Calculated properties

With PBEsol, we obtain for Cu3LaO4 (Pm-3n, No. 223) a Poisson's ratio (Hill average) of 0.353, a longitudinal speed of sound in a polycrystal of 5.842 km/s, a transverse speed of sound in a polycrystal of 2.781 km/s and an elastic Debye temperature of 411.4 K.
Calculations on CLu3Pb (Pm-3m, No. 221) with PBEsol yield a Poisson's ratio (Hill average) of 0.196, a longitudinal speed of sound in a polycrystal of 3.955 km/s, a transverse speed of sound in a polycrystal of 2.432 km/s and an elastic Debye temperature of 289.5 K.
With PBEsol, we obtain for Li9NTe3 (Pm-3m, No. 221) a Poisson's ratio (Hill average) of 0.199, a longitudinal speed of sound in a polycrystal of 4.609 km/s, a transverse speed of sound in a polycrystal of 2.826 km/s and an elastic Debye temperature of 362.0 K.
With r2SCAN, we obtain for LaHg2Tl (Fm-3m) a Poisson's ratio (Hill average) of 0.407, a longitudinal speed of sound in a polycrystal of 2.461 km/s, a transverse speed of sound in a polycrystal of 0.977 km/s and an elastic Debye temperature of 110.1 K.
Calculations on Rb2O (R-3m) with PBEsol (remark: doubtful) yield a Poisson's ratio (Hill average) of 0.255.
Calculations on CdS4Sn3 (Pm-3m, No. 221) with PBEsol yield a Poisson's ratio (Hill average) of 0.309, a longitudinal speed of sound in a polycrystal of 4.326 km/s, a transverse speed of sound in a polycrystal of 2.273 km/s and an elastic Debye temperature of 267.5 K.
Calculations on Be4FePb (F-43m) with BEEF-vdW yield a Poisson's ratio (Hill average) of 0.384, a longitudinal speed of sound in a polycrystal of 4.567 km/s, a transverse speed of sound in a polycrystal of 1.980 km/s and an elastic Debye temperature of 300.1 K.
Calculations on Br6Cs2GaNa (Fm-3m, No. 225) (with the lattice vectors of Cs2NaInBr6) with PBEsol yield a Poisson's ratio (Hill average) of 0.250, a longitudinal speed of sound in a polycrystal of 2.396 km/s, a transverse speed of sound in a polycrystal of 1.383 km/s and an elastic Debye temperature of 141.1 K.
With HSE06, we obtain for MoNb2Ni (Fm-3m, No. 225) (with the lattice vectors of Nb2MoRu) (remark: doubtful) a Poisson's ratio (Hill average) of 0.344, a longitudinal speed of sound in a polycrystal of 5.600 km/s, a transverse speed of sound in a polycrystal of 2.734 km/s and an elastic Debye temperature of 363.2 K.
Calculations on AlCl6Cs2Tl (Fm-3m, No. 225) (with the lattice vectors of Cs2TlRhCl6) with vdW-DF2 yield a Poisson's ratio (Hill average) of 0.352, a longitudinal speed of sound in a polycrystal of 3.418 km/s, a transverse speed of sound in a polycrystal of 1.634 km/s and an elastic Debye temperature of 172.5 K.
Calculations on AlIrMgTi (F-43m, No. 216) with B1WC yield a Poisson's ratio (Hill average) of 0.285, a longitudinal speed of sound in a polycrystal of 5.855 km/s, a transverse speed of sound in a polycrystal of 3.209 km/s and an elastic Debye temperature of 435.1 K.
Calculations on C15 Cr2Ta with r2SCAN yield a Poisson's ratio (Hill average) of 0.354, a longitudinal speed of sound in a polycrystal of 5.672 km/s, a transverse speed of sound in a polycrystal of 2.698 km/s and an elastic Debye temperature of 378.1 K.
Calculations on Co3Fe2Ni2Pt (Cmmm, No. 65) with LDA yield a Poisson's ratio (Hill average) of 0.299, a longitudinal speed of sound in a polycrystal of 5.987 km/s, a transverse speed of sound in a polycrystal of 3.207 km/s and an elastic Debye temperature of 481.2 K.
With rev-vdW-DF2, we obtain for CS2 (Pa-3, No. 205) a Poisson's ratio (Hill average) of 0.300.
With PBEsol, we obtain for BNbRh3 (Pm-3m, No. 221) a Poisson's ratio (Hill average) of 0.378, a longitudinal speed of sound in a polycrystal of 5.834 km/s, a transverse speed of sound in a polycrystal of 2.583 km/s and an elastic Debye temperature of 366.2 K.
Calculations on VSn (P213) with r2SCAN yield a Poisson's ratio (Hill average) of 0.417, a longitudinal speed of sound in a polycrystal of 4.527 km/s, a transverse speed of sound in a polycrystal of 1.707 km/s and an elastic Debye temperature of 221.4 K.
With PBEsol, we obtain for CaZrN2O8 (P-3) (remark: doubtful: two programs disagree under PBEsol) a Poisson's ratio (Hill average) of 0.291, a transverse speed of sound in a polycrystal of 2.802 km/s and an elastic Debye temperature of 419.8 K.
Calculations on cubic Laves phase LaNi2 with r2SCAN yield a Poisson's ratio (Hill average) of 0.372, a longitudinal speed of sound in a polycrystal of 4.162 km/s, a transverse speed of sound in a polycrystal of 1.877 km/s and an elastic Debye temperature of 248.7 K.
Calculations on CTlY3 (Pm-3m, No. 221) (with the lattice vectors of Sc3TlC) with r2SCAN yield a Poisson's ratio (Hill average) of 0.258, a longitudinal speed of sound in a polycrystal of 6.207 km/s, a transverse speed of sound in a polycrystal of 3.547 km/s and an elastic Debye temperature of 441.6 K.
With r2SCAN, we obtain for LiRhSnZr (F-43m, No. 216) a Poisson's ratio (Hill average) of 0.277, a longitudinal speed of sound in a polycrystal of 5.367 km/s, a transverse speed of sound in a polycrystal of 2.983 km/s and an elastic Debye temperature of 386.3 K.
With PBEsol, we obtain for WLi6 (Fm-3m) a Poisson's ratio (Hill average) of 0.268, a longitudinal speed of sound in a polycrystal of 3.828 km/s, a transverse speed of sound in a polycrystal of 2.156 km/s and an elastic Debye temperature of 271.3 K.
With PBEsol, we obtain for Cu7Hg (Fm-3m, No. 225) a Poisson's ratio (Hill average) of 0.383, a longitudinal speed of sound in a polycrystal of 4.373 km/s, a transverse speed of sound in a polycrystal of 1.907 km/s and an elastic Debye temperature of 275.8 K.
Calculations on cubic NaO3Ta (Pm-3m, No. 221) with BLYP yield a Poisson's ratio (Hill average) of 0.255, a longitudinal speed of sound in a polycrystal of 7.169 km/s, a transverse speed of sound in a polycrystal of 4.110 km/s and an elastic Debye temperature of 580.4 K.
With PBE0, we obtain for Be3HgS4 (P-43m, No. 215) a Poisson's ratio (Hill average) of 0.287, a longitudinal speed of sound in a polycrystal of 5.746 km/s, a transverse speed of sound in a polycrystal of 3.139 km/s and an elastic Debye temperature of 406.1 K.